Simulation summary

formula	symmetry	method	result
Li$_2$AgSnF$_8$	Cmmm	r2SCAN	mean Bader basin volume (Li) 3.2 Å³; mean Bader basin volume (Ag) 15.4 Å³; mean Bader basin volume (Sn) 9.2 Å³; mean Bader basin volume (F) 14.5 Å³
BiSb$_2$	Cm	r²SCAN+rVV10	states at Fermi level with spin-orbit coupling 0.05 per eV per atom
Li$_4$PdSn	Cmcm	r2SCAN	states at Fermi level with spin-orbit coupling 0.26 per eV per atom
PtSO4	P42/m	r2SCAN	distance to the next valence band 0.00 eV